DFT results

| crystal | theory | Ti 3d electron count per atom (filled states) | occupied Ti 3d band center relative to the Fermi level [eV] | Al 3p electron count per atom (filled states) | occupied Al 3p band center relative to the Fermi level [eV] | C 2p electron count per atom (filled states) | occupied C 2p band center relative to the Fermi level [eV] |
|---|---|---|---|---|---|---|---|
| Al2Ti5C3 MAX phase | r2SCAN | 2.8 | -2.41 | 2.4 | -2.48 | 3.3 | -3.34 |